Calculated properties

Within PBEsol, randomly distributed substitutional Re on Ru sites in hexagonal ruthenium (Ru) (P6_3/mmc) (25.0 per 100 lattice sites) is found to have a typical distance from Re to the nearest Re of 2.67 Å, a typical distance from Re to the nearest Ru of 2.63 Å and a typical distance from Ru to the nearest Ru of 2.63 Å.